Simulation summary

Formula, Symmetry, System, Method, Remark, Result, lab value
Mn4GaGe3, R3, +3.6% biaxial strain in the (10-10) plane, MACE-MPA-0 (machine-learned potential), -, strain energy 21.84 meV atom⁻¹; mean in-plane normal stress in the tension-positive convention 6.603 GPa, -
Zn3Hg3CdTe7, No. 160, +2.4% biaxial strain in the (0001) plane, SG4, -, strain energy 8.232 meV atom⁻¹; mean in-plane normal stress in the tension-positive convention 1.754 GPa, -
ScIn3O6, No. 148, +5.4% shear strain between [11-20] and [0001], TPSS, -, hole effective mass m_h* harmonically averaged over directions 2.220 m_e, -
Al3CoTi4, No. 8, +0.5% biaxial strain in the (001) plane, DFT (r2SCAN), -, mean density of states in a window of roughly ±0.2 eV centred on E_F 0.866 states/eV per atom; strain energy 0.393 meV atom⁻¹; mean in-plane normal stress in the tension-positive convention 0.863 GPa, -
SiC, No. 194, -, DFT (LDA), -, calculated minimum direct band gap 1.134 eV, "SiC (3C, F-43m): smallest direct gap 6.0 eV (298 K)"
MnMo2S2Se4, No. 156, -, hybrid DFT (HSE06), not the ground state, calculated bandgap 0.00 eV, -
Cr3Fe5, Cmmm, +1% biaxial strain in the (001) plane, DFT (PBEsol), doubtful, mean atomic volume 10.6 Å3/atom, -
HfPdGa, P-62m, -, MACE-MPA-0 (machine-learned potential), doubtful: it relaxed to a cell whose proportions differ from the given one's by over 8%, lowest zone-center optical phonon frequency (negative if imaginary) 82.84 1/cm, -
Sc4BiSe3, I4/mmm, -, BEEF-vdW, -, mean atomic volume 22.8 Å3/atom, -
BiIn2As, No. 115, -, SevenNet-0+D3(BJ) (machine-learned potential), -, lowest zone-center optical phonon frequency (negative if imaginary) 40.35 1/cm, -
MoV2, No. 194, -, SevenNet-0 (machine-learned potential), -, lowest zone-center optical phonon frequency (negative if imaginary) 80.19 1/cm, -
ordered Ba0.75Ca0.25S, No. 123, -, DFT (r2SCAN), -, elastic tensor component C33 104.0 GPa; elastic tensor component C44 20.70 GPa; ν (Hill average) 0.253; polycrystalline P-wave velocity 4.636 km s⁻¹; v_t (polycrystal) 2.666 km s⁻¹; Debye characteristic temperature from elastic data 280.7 K, -